First-principles data

| Formula | Space group | Case | Theory | Remark | Result |
|---|---|---|---|---|---|
| Ag | Fm-3m, #225 | Ca replacing Ag at the coherent twin interface with (111) twin plane | RPBE on rescaled r2SCAN geometries (VASP) | not checked against measurements | segregation energy (on the site nearest the fault plane, negative if bound) -0.017 eV |
| amorphous In-Zn-O with In:Zn = 1:3 | - | Zn atom (bonded to 4 O at 1.93 to 2.26 Å), defect-free, quenched sample 5 | LAK on r2SCAN geometries | such values missed their lab check; a learned potential made the glass | quadrupole coupling C_Q of ⁶⁷Zn 37.0 MHz |
| pristine Mo(110) | - | C atom (bonded to H, 2 C and Ru; one of 3 alike) of intact adsorbed (benzene)(1,3-cyclohexadiene)ruthenium, coverage 0.89 per nm² | RPBE ΔSCF on r2SCAN+rVV10 geometries | its lab check passed, but had no case like this; partly dissociated, with a bond stretched by over 18%; a charge-transfer final state, so the main line may lie higher | core-level C 1s binding energy (from the Fermi level, calibrated to one measured line) 284.34 eV |
| a free-standing (001) film of 6 cation layers cut from tetragonal (P42/nmc) HfO2 | - | indexed on a 3.6 × 3.6 × 5.2 Å cell, with 4 H2O taken up on each face per 25 Å² cell | r2SCAN+rVV10 | not checked against measurements; it may have no barrier to the lower form; only metastable | surface stress along the cell's 5.04 Å edge (positive if tensile) -1.09 N/m; surface stress perpendicular to the cell's 5.04 Å edge (positive if tensile) -1.06 N/m; magnitude of the shear surface stress along the cell's 5.04 Å edge 1.42 N/m |